Simulation summary

Compound; Space group; Theory; Result
Ti5O8; R3, no. 146; r2SCAN+U; "density ρ 4.20 g/cm3; signed distance to the hull of all other phases (positive above) 26 meV atom⁻¹"
Na2TcPb; R3m, no. 160; r²SCAN; "density ρ 5.81 g/cm3; signed distance to the hull of all other phases (positive above) 57 meV atom⁻¹; cohesive energy E_c 2.94 eV/atom; total DOS at the Fermi energy 0.50 per eV per atom"
Mn3AlAs3; Cm, no. 8; r²SCAN; "density ρ 4.57 g/cm3; signed distance to the hull of all other phases (positive above) 77 meV atom⁻¹; cohesive energy E_c 3.54 eV/atom"
Ru3Rh; P63/mmc; PBEsol; "density ρ 12.59 g/cm3; total DOS at the Fermi energy 1.10 per eV per atom"
CuMn3O4; C2/m, no. 12; r2SCAN+U; "density ρ 4.84 g/cm3; signed distance to the hull of all other phases (positive above) 102 meV atom⁻¹"
Mn2WO5; P2_1/c, no. 14; r2SCAN+U; "density ρ 5.91 g/cm3; signed distance to the hull of all other phases (positive above) 22 meV atom⁻¹"
Mo2SiO5; R-3c, no. 167; r²SCAN; "density ρ 5.24 g/cm3; signed distance to the hull of all other phases (positive above) 40 meV atom⁻¹; cohesive energy E_c 6.05 eV/atom"
LaTiAg6; Pmm2, no. 25; r²SCAN; "density ρ 8.68 g/cm3; signed distance to the hull of all other phases (positive above) 37 meV atom⁻¹; cohesive energy E_c 3.35 eV/atom"